Q: What does TASK give for a neutral missing H atom in BaAlSnH in P3m1 (supercell size: 36 atoms)?
A: The calculated widest gap near the Fermi level is 0.273 eV and the calculated gap between filled and empty levels is 0.000 eV.

Task: estimate the GGA-PBEsol result for a neutral missing In atom (next to 3 Bi and 9 In) in In₅Bi in R32 (supercell size: 24 atoms).
Answer: density of states within about 0.4 eV of the Fermi level 0.511 states/eV per atom

Q: What does GAM give for ordered Ru₂PdNiSi₃.₅Ge₀.₅ in Cm (remark: doubtful: it includes the strain energy of another functional's geometry)?
A: The energy of mixing from Ru2PdNiGe4 and Ru2PdNiSi4 in the Pm structure is 10.81 meV/atom.

Q: What does r2SCAN+SOC give for Au substituting for Mg (10-fold site) in BaMg8Al4 in I4/mmm (1 in 32)?
A: The density of states within about 0.4 eV of the Fermi level is 0.361 states/eV per atom.

Q: What does GGA-PBEsol give for Nb substituting for Ti (next to 6 Al, 2 Cu and 4 Ti) in Ti6CuAl5 in Cmmm (1 in 18)?
A: The density of states within about 0.4 eV of the Fermi level is 0.879 states/eV per atom.

Q: What does r²SCAN give for the RuRh₄ (101̄1) surface in R3̄m (9.2 Å thick film)?
A: The mean distance to the nearest neighbour is 2.600 Å, the distance between the film's outermost nuclei is 8.521 Å and the shortest distance between two atoms is 2.570 Å.

Q: What does HSE give for LaPdTl in P31m?
A: The density of states within about 0.4 eV of the Fermi level is 0.536 states/eV per atom.

Task: estimate the HISS result for the Rb₂RuI₆ (111) surface in Fm3̄m (12.7 Å thick film).
Answer: magnetic moment 0.22 μB/atom

Q: What does rVV10 give for MnSbTe in P3m1?
A: The elastic constant C12 is 18.20 GPa, the elastic constant C13 is 28.83 GPa, the elastic constant C33 is 51.85 GPa, the elastic constant C44 is 12.09 GPa, the largest spin moment on one atom is 3.001 μB and the Poisson's ratio (Hill average) is 0.327.

Q: What does GGA-PBEsol give for CaZnGe₂N₄ in I4̄?
A: The elastic Debye temperature is 472.1 K.

Q: What does SevenNet-0 (machine-learned potential) give for Zr₄Nb₂Fe₃Zn₃ in C2/m?
A: The volume is 16.6 Å³/atom.

Q: What does HSE give for Sb substituting for P in CaAuP in P63/mmc (1 in 8) (remark: doubtful: it includes the strain energy of another functional's geometry)?
A: The substitution energy is 0.43 eV.

Q: What does HSE give for SrPb2SnTe4 in P4/mmm?
A: The calculated band gap is 1.12 eV.

Task: estimate the PBEsol+DMFT result for the Mn₂TiS₄ (010) surface in C2/m (8.2 Å thick film).
Answer: largest lasting moment of a d shell in the paramagnet 3.852 μB and largest instantaneous moment of a d shell 3.982 μB

Q: What does PET-OMat-S (machine-learned potential) give for the Mo₃Ag (010) surface in Cmmm (6.5 Å thick film)?
A: The surface energy is 2.06 J/m2.

Q: What does AM05 give for the TlTaSe₃ (001) surface in Pnma (22.1 Å thick film)?
A: The electron affinity is 4.70 eV.